Computed values

reactant complex of the gas-phase ligand exchange Rh(hfac)(CO)2 + AlCl3 → RhCl(CO)2 + Al(hfac)Cl2, singlet; hfac: hexafluoroacetylacetonate; ωB97X-D3(BJ); Rh-O distance (bond that the reaction breaks): 2.10 Å; Rh-O Mayer bond order (bond that the reaction breaks): 0.51; Al-Cl distance (bond that the reaction breaks): 2.13 Å; Al-Cl Mayer bond order (bond that the reaction breaks): 1.04; Rh-Cl distance (bond that the reaction forms): 2.96 Å; Rh-Cl Mayer bond order (bond that the reaction forms): 0.19